Calculated properties

r2SCAN run on MgMnS₂ (space group Pnnm, orthorhombic) finished: net magnetization = 0.0 μ_B/atom